DFT results

formula & symmetry & theory & energy of mixing from MnIrCoPb and MnIrCoSi in the F-43m structure [meV/atom] & Poisson's ratio (Hill average) & longitudinal speed of sound in a polycrystal [km/s] & transverse speed of sound in a polycrystal [km/s] & elastic Debye temperature [K] \\
\hline
Mn₃Ir₃Co₃Pb₂Si & Imm2, orthorhombic & DFT (r2SCAN) & 6.395 & 0.346 & 4.378 & 2.123 & 291.7 \\